DFT results

Q: What does r²SCAN give for an O atom (bonded to 1 In, 2 Ga and 1 Zn; to 1 In, 1 Ga and 1 Zn without the defect; 3.31 Å from the defect) at interstitial H (charge +1; as a hydroxyl; nearest metals Ga at 2.5 Å, In at 2.7 Å, Zn at 3.0 Å, In at 3.2 Å and Ga at 3.6 Å) in non-crystalline InGaZnO4 formed by cooling at 270 kelvin per picosecond (remark: not checked against measurements; a learned potential made the glass; without the cell's charged background, about 0.2 eV higher per unit of positive charge; with the core hole its sign may differ)?
A: The initial-state oxygen 1s core-electron binding energy minus its mean value in the film without defects is 0.38 eV and the initial-state contribution to the O 1s binding energy shift, referenced to the same atom with no defect present is 0.71 eV.